Computed values

Calculations on rhombohedral CdLu2O6Si [No. 148] with AM05 yield a direction-averaged hole mass mh (harmonic mean) of 2.027 m₀. With PBEsol+U, we obtain for monoclinic Cu2Ge3O8 [No. 12] (remark: not the ground state; doubtful) a direction-averaged hole mass mh (harmonic mean) of 1.627 m₀. Calculations on CdZn2HgSeTe3 [Cm] with DFT-PBEsol (remark: doubtful: the gap is so narrow that the bands may be inverted) yield a direction-averaged hole mass mh (harmonic mean) of 0.077 m₀. Calculations on monoclinic FO3SeTl [No. 11] with DFT (r2SCAN) yield a direction-averaged hole mass mh (harmonic mean) of 1.464 m₀ and a highest Gamma-point phonon wavenumber of the calculated cell of 825.6 cm^-1.